According to r2SCAN+rVV10, In(Pb) in Bi2 Pb2 Te5 in P-3m1, no. 164 (1 out of 8) has a length of lattice vector a of 4.455 Å, a cell parameter along the c axis of 18.28 Å, an average nearest-neighbor distance at the 3-coordinate dopant site of 2.879 Å and a ΔV_atom/V_atom of -0.846 %.

At the PBE level, v(Te)⁰ (site 4 of 6) in a sheet of Bi1 Sb3 Te6 (periodic cell with 20 atoms) shows an EA of 4.32 eV.

At the PBE level, the (11-20) Au1 Ge1 Y1 surface in P6₃mc, no. 186 (9.0 Å thick layer) (remark: doubtful) shows a density of states N(E) averaged over approximately EF ± 0.2 eV of 0.279 states/eV per atom.

At the PET-OMat-S (machine-learned potential) level, the (11-20) surface of CuCrAsBr in R3m (7.4 Å film) shows a surface energy of 0.11 J/m².

At the r2SCAN level, the (11-20) surface of ScAuGe in P63mc (4.4 Å film) shows a calculated band-gap energy of 0.00 eV.

According to PBE, Nᵢ⁰ in fluorite-type Al₂Cu in Fm-3m, no. 225 (periodic cell with 24 atoms) has a density of states N(E) averaged over approximately EF ± 0.4 eV of 0.320 states/eV per atom.

According to PBE, the (100) Br1 Cl1 Zr1 surface in P4/nmm, no. 129 (11.6 Å thick layer) has a surface energy of -0.29 J/m².

At the PBE+D3(BJ) level, Mo1 Se8 W3 in Pmm2, no. 25 shows a length of lattice vector a of 3.281 Å, a cell parameter along the b axis of 12.78 Å and a cell parameter along the c axis of 5.683 Å.